Simulation summary

With r2SCAN, we obtain for Hg15Cd16NiO16Se16 (P1) a volume per atom of 21.3 Å^3/atom.
With r2SCAN, we obtain for tetragonal NdNi2Sb2 (P4/nmm) a volume per atom of 19.8 Å^3/atom.